DFT results

titanium (P6_3/mmc, hexagonal), C diffusing interstitially, (001) in-plane diffusion, highest-lying saddle configuration, carbon neighboured by 6 Ti; r²SCAN; vibrational quantum of C for the lower of two modes orthogonal to the reaction coordinate (rigid host) 62 meV; upper local-mode energy ħω_⊥ of carbon transverse to the path (frozen host) 80 meV
PtAl2 (Fm-3m), interstitial C, most stable site, C next to 1 Pt and 4 Al, host Pt displaced off the lattice sites; r²SCAN; ħω_min of the three C normal modes (frozen host) 68 meV; C LVM energy (middle of 3 modes, fixed host) 68 meV; highest vibrational mode energy ħω of C (host atoms fixed) 75 meV
Ni2Al3 (P-3m1, trigonal), C trapped at a vacancy of Ni, C adjacent to 4 Al; r²SCAN; ħω_min of the three C normal modes (frozen host) 39 meV; C LVM energy (middle of 3 modes, fixed host) 39 meV; highest vibrational mode energy ħω of C (host atoms fixed) 63 meV